{"compound": "BaAg2SiS2Te2", "space_group": "C2", "method": "r2SCAN", "electron band mass [m₀]": 0.49}